{"compound": "NH* + * → H* + N* on Ru(0001), with * a surface site", "method": "optB88-vdW//rev-vdW-DF2", "remark": "the same calculation in rev-vdW-DF2 missed its lab check", "ETS − EIS, with the adsorbed reactant as initial state [eV]": 1.12}
{"compound": "the reaction iPr-dad* → 2 CH3CH(CH3)NCH* on Ni(111)", "system": "iPr-dad: 1,4-diisopropyl-1,4-diazabutadiene", "method": "optB88-vdW//rev-vdW-DF2", "remark": "the same calculation in rev-vdW-DF2 missed its lab check", "ETS − EIS, with the adsorbed reactant as initial state [eV]": 0.51, "ETS − E(gas-phase reactant) [eV]": -2.14}
{"compound": "CF2C(O)CC(CF3)O(ads) → CF3C(O)CC(CF)O(ads) + F(ads) on the Cu(111) surface", "method": "rev-vdW-DF2", "remark": "this method missed its lab check", "ETS − EIS, with the adsorbed reactant as initial state [eV]": 0.80}
{"compound": "CH3CH(CH3)OH(ads) → CH3CH(CH2)OH(ads) + H(ads) on the Mo(110) surface", "method": "r²SCAN+rVV10//rev-vdW-DF2", "remark": "the same calculation in rev-vdW-DF2 missed its lab check", "ETS − EIS, with the adsorbed reactant as initial state [eV]": 0.69, "ETS − E(gas-phase reactant) [eV]": -0.50}
{"compound": "CCHCO* → CHC* + CO* on Ir(111)", "method": "optB88-vdW//rev-vdW-DF2", "remark": "the same calculation in rev-vdW-DF2 missed its lab check", "ETS − EIS, with the adsorbed reactant as initial state [eV]": 0.67}
{"compound": "reaction TaCp(CO)2* → Ta(CO)2* + (Cp)* on Al-terminated Al3Ta(110)", "method": "rev-vdW-DF2", "remark": "this method missed its lab check; a much lower path may exist; DFT didn't follow the whole path", "ETS − EIS, with the adsorbed reactant as initial state [eV]": 1.89}
{"compound": "HCOOH(ads) → CHOH(ads) + O(ads) on the Co(0001) surface", "method": "r²SCAN+rVV10//rev-vdW-DF2", "remark": "the same calculation in rev-vdW-DF2 missed its lab check; the barrier may be far too high, as the path may not begin at the reactant's lowest pose", "ETS − EIS, with the adsorbed reactant as initial state [eV]": 0.75, "ETS − E(gas-phase reactant) [eV]": -0.05}
{"compound": "transfer of (CH3)3CNH from adsorbed Ta((CH3)3CNH)(NH3) onto the N-terminated ε-TaN(10-11) surface to leave adsorbed Ta(NH3)", "method": "optB88-vdW//rev-vdW-DF2", "remark": "the same calculation in rev-vdW-DF2 missed its lab check", "ETS − EIS, with the adsorbed reactant as initial state [eV]": 0.90}
{"compound": "WOCl2(ads) → WOCl(ads) + Cl(ads) on the W(110) surface", "method": "optB88-vdW//rev-vdW-DF2", "remark": "the same calculation in rev-vdW-DF2 missed its lab check", "ETS − EIS, with the adsorbed reactant as initial state [eV]": 0.23}
{"compound": "CH2OH(ads) → CHOH(ads) + H(ads) on hexagonal MoSi2(10-11) (Si termination)", "method": "r²SCAN+rVV10//rev-vdW-DF2", "remark": "the same calculation in rev-vdW-DF2 missed its lab check; the surface itself rearranges", "ETS − EIS, with the adsorbed reactant as initial state [eV]": 1.11}
{"compound": "dissociation of Al(N(CH3)2)2F* into Al(N(CH3)2)2* and F* on Al/Co-terminated CoAl(110)", "method": "RPBE//rev-vdW-DF2", "remark": "the top lies below the separated reactants or products", "ETS − EIS, with the adsorbed reactant as initial state [eV]": 0.84, "ETS − E(gas-phase reactant) [eV]": -0.23}
{"compound": "HF* + * → F* + H* on Si-terminated NiSi2(111), with * a surface site", "method": "rev-vdW-DF2", "remark": "this method missed its lab check", "ETS − EIS, with the adsorbed reactant as initial state [eV]": 0.47, "ETS − E(gas-phase reactant) [eV]": 0.28}
{"compound": "Mo(NH3)F6* decomposition to Mo(NH2)F6* + H* over Mo/N-terminated β-Mo2N(001)", "method": "RPBE//rev-vdW-DF2", "remark": "the barrier may be too low, as DFT didn't follow the whole path", "ETS − EIS, with the adsorbed reactant as initial state [eV]": 2.04}
{"compound": "loss of one H atom from adsorbed CH3O to the N/Ti-terminated TiN(100) surface, leaving HCHO* and H*", "method": "r²SCAN+rVV10//rev-vdW-DF2", "remark": "the same calculation in rev-vdW-DF2 missed its lab check", "ETS − EIS, with the adsorbed reactant as initial state [eV]": 1.72}
{"compound": "reaction RhCp(CO)2* → Rh(CO)2* + (Cp)* on Rh(111) precovered with 10.2 O per nm²", "system": "1.57 nm² cell", "method": "RPBE//rev-vdW-DF2", "remark": "the barrier may be far too high, as the path may not begin at the reactant's lowest pose; DFT didn't follow the whole path; the reactant is unbound in this method, so this means little", "ETS − EIS, with the adsorbed reactant as initial state [eV]": 3.26}
{"compound": "the reaction Al(CH3)2F* → Al(CH3)2* + F* on Al-terminated RuAl(100)", "method": "RPBE//rev-vdW-DF2", "ETS − EIS, with the adsorbed reactant as initial state [eV]": 0.90, "ETS − E(gas-phase reactant) [eV]": -0.20}